Calculated properties

GaFeMnMo (space group F-43m, #216)
functional: TM
electronic DOS in a window of about ±0.2 eV centered on the Fermi energy: 0.249 states/eV per atom
⟨vF⟩: 2.700 10⁵ m/s

Zn4Co3Fe (space group P4/mmm, #123), biaxial ε∥ = -1.5%, (001) plane
functional: r²SCAN
electronic DOS in a window of about ±0.2 eV centered on the Fermi energy: 0.435 states/eV per atom
spin polarization near the Fermi level: -29.98 %
highest spin moment of any atom: 2.696 μ_B
strain energy per atom: 3.386 meV per atom
average in-plane stress (tensile positive): -2.667 GPa